{"formula": "the reaction cyclo[C(CHC)CHCHCHCH]* → CHCHCHC(CH)CHC* on Ru(0001) precovered with 2.0 CN per nm²", "case": "1.02 nm² cell", "xc": "RPBE//rev-vdW-DF2", "remark": "not checked against measurements", "reaction energy for separately adsorbed reactants and products [eV]": 0.62}
{"formula": "surface reaction SiH3F_ads → SiH3_ads + F_ads on single-crystal Mo(111)", "xc": "r2SCAN+rVV10//rev-vdW-DF2", "remark": "not checked against measurements", "reaction energy for separately adsorbed reactants and products [eV]": -1.65}